compound; space group; expt.; functional; result
Al; Fm-3m; bulk modulus 70 GPa; EAM (force field); bulk modulus 75 GPa
HfNbV2O8; C2/m; -; DFT-PBE; "length of lattice vector a 9.385 Å; unit-cell edge length b 6.153 Å; c lattice constant 4.695 Å; calculated density 6.141 g/cm3; mean NN distance 1.990 Å; angle between the a and c axes of the conventional cell 90.33 degrees"
Pt2CoCu9; P4/mmm, No. 123; -; PW91; net magnetization 0.13 μB per atom
GaBN2; P3m1, No. 156; -; GW (G0W0@PBE); calculated E_gap 4.78 eV